When a Zn atom (bonded to 4 O; 2.60 Å from the defect) at interstitial H (charge -1; as a hydroxyl; nearest metals Zn at 2.4 Å, Zn at 2.6 Å, In at 2.7 Å, In at 2.8 Å and In at 2.8 Å) in amorphous InZnO_x (In/Zn = 2/1) is calculated with r²SCAN (remark: not checked against measurements; a learned potential made the glass; it may ionize in a larger cell; metals trap two of the electrons, and in HSE06 such forms are almost never as stable as charge +1; without the cell's charged background, about 0.2 eV higher per unit of positive charge; with the core hole its sign may differ), the Zn 1s binding energy shift in the initial-state approximation, relative to the Zn mean in the pristine film is 0.16 eV and the ΔE$_{B}$(Zn 1s, initial state) with respect to the same site in the defect-free cell is -0.09 eV.
When a Zn atom (bonded to 4 O and 1 H; to 4 O without the defect; 1.78 Å from the defect) at an O vacancy holding one H (charge +1; as H on metal; the missing O was bonded to 1 Ga and 3 Zn; nearest metals Zn at 1.9 Å, Ga at 2.0 Å, Zn at 2.0 Å, Zn at 2.4 Å and Zn at 3.1 Å) in amorphous GaZnO_x (Ga/Zn = 1/5) is calculated with r²SCAN (remark: not checked against measurements; a learned potential made the glass; without the cell's charged background, about 0.2 eV higher per unit of positive charge; with the core hole its sign may differ), the Zn 1s binding energy shift in the initial-state approximation, relative to the Zn mean in the pristine film is -0.20 eV and the ΔE$_{B}$(Zn 1s, initial state) with respect to the same site in the defect-free cell is -0.17 eV.
We ran r²SCAN on a Zn atom (bonded to 4 O; 3.63 Å from the defect) at an O vacancy (charge +2; the missing O was bonded to 1 Ga and 2 Zn; nearest metals Zn at 2.3 Å, Zn at 2.6 Å, Ga at 2.9 Å, Zn at 3.1 Å and Zn at 3.1 Å) in amorphous GaZnO_x (Ga/Zn = 1/2) (remark: not checked against measurements; a learned potential made the glass; without the cell's charged background, about 0.2 eV higher per unit of positive charge; with the core hole its sign may differ) and found that its Zn 1s binding energy shift in the initial-state approximation, relative to the Zn mean in the pristine film is -0.01 eV and its ΔE$_{B}$(Zn 1s, initial state) with respect to the same site in the defect-free cell is 0.19 eV.
We ran r²SCAN on a Zn atom (bonded to 4 O; 3.44 Å from the defect) at interstitial H (charge -1; as a hydroxyl; nearest metals In at 2.4 Å, Zn at 2.5 Å, Zn at 2.5 Å, In at 2.6 Å and Zn at 3.4 Å) in amorphous InZnO_x (In/Zn = 1/2) (remark: not checked against measurements; a learned potential made the glass; it may ionize in a larger cell; metals trap two of the electrons, and in HSE06 such forms are almost never as stable as charge +1; without the cell's charged background, about 0.2 eV higher per unit of positive charge; with the core hole its sign may differ) and found that its Zn 1s binding energy shift in the initial-state approximation, relative to the Zn mean in the pristine film is -0.08 eV and its ΔE$_{B}$(Zn 1s, initial state) with respect to the same site in the defect-free cell is 0.05 eV.
We ran r²SCAN on a Zn atom (bonded to 3 O; to 4 O without the defect; 2.51 Å from the defect) at an O vacancy (charge 0; the missing O was bonded to 1 In and 3 Zn; nearest metals In at 2.1 Å, Zn at 2.2 Å, Zn at 2.5 Å, Zn at 2.7 Å and Zn at 3.1 Å) in amorphous InZnO_x (In/Zn = 1/5) (remark: not checked against measurements; a learned potential made the glass; it may ionize in a larger cell; with the core hole its sign may differ) and found that its Zn 1s binding energy shift in the initial-state approximation, relative to the Zn mean in the pristine film is 1.06 eV and its ΔE$_{B}$(Zn 1s, initial state) with respect to the same site in the defect-free cell is 0.93 eV.
We ran r²SCAN on a Zn atom (bonded to 3 O and 1 H; to 4 O without the defect; 1.97 Å from the defect) at an O vacancy holding one H (charge -1; as H on metal; the missing O was bonded to 1 Ga and 3 Zn; nearest metals Ga at 1.8 Å, Zn at 2.0 Å, Zn at 2.0 Å, Zn at 2.6 Å and In at 3.3 Å) in amorphous In-Ga-Zn-O (In:Ga:Zn = 1:3:6) (remark: not checked against measurements; a learned potential made the glass; it may ionize in a larger cell; metals trap two of the electrons, and in HSE06 such forms are almost never as stable as charge +1; without the cell's charged background, about 0.2 eV higher per unit of positive charge; with the core hole its sign may differ) and found that its Zn 1s binding energy shift in the initial-state approximation, relative to the Zn mean in the pristine film is 0.95 eV and its ΔE$_{B}$(Zn 1s, initial state) with respect to the same site in the defect-free cell is 0.92 eV.
When a Zn atom (bonded to 4 O; 2.18 Å from the defect) at an O vacancy (charge +2; the missing O was bonded to 1 In, 1 Ga and 2 Zn; nearest metals Zn at 2.2 Å, Ga at 2.3 Å, Zn at 2.4 Å, In at 2.6 Å and Zn at 3.4 Å) in amorphous In-Ga-Zn-O (In:Ga:Zn = 2:1:3) is calculated with r²SCAN (remark: not checked against measurements; a learned potential made the glass; without the cell's charged background, about 0.2 eV higher per unit of positive charge; with the core hole its sign may differ), the Zn 1s binding energy shift in the initial-state approximation, relative to the Zn mean in the pristine film is -0.34 eV and the ΔE$_{B}$(Zn 1s, initial state) with respect to the same site in the defect-free cell is 0.10 eV.